DFT results

Task: estimate the rVV10 result for a scandium-on-molybdenum substitution in monoclinic WMoS2Te2 in P21/m, #11 (on 1 of 4 sublattice sites).
Answer: substitution energy E_sub -1.52 eV

Q: What does PET-OMat-S (machine-learned potential) give for a manganese-on-titanium substitution in tetragonal TiNbGe in P4/nmm, #129 (on 1 of 8 sublattice sites)?
A: The substitution energy E_sub is 0.24 eV.